pristine Cu(111) against a methylated amorphous SiO2 model of SiOCH bearing 2.8 Si-CH3 and 1.4 OH groups per nm², initial uptake of tricarbonyl(2,3-dimethylbutadiene)ruthenium after the inhibitor butanethiol (100 Pa; a full layer wherever it stays), precursor at 10 Pa | transition-state theory on optB88-vdW//r2SCAN+rVV10 (no better than guessing on published processes) (remark: r2SCAN+rVV10 missed its lab check on sticking probabilities; first steps on ideal surfaces, not a film's selectivity; one patch of a glass that a learned potential made; the limits are for a further step that takes 1 s or no time; the slab may have a lower form; this approach missed its lab check on selectivity; uptake on Cu(111) is rough; uptake on SiOCH may be too low) | lower limit of log10 of the uptake rate on Cu(111) over that on SiOCH (250 °C) -35.5 | upper limit of log10 of the uptake rate on Cu(111) over that on SiOCH (250 °C) -33.7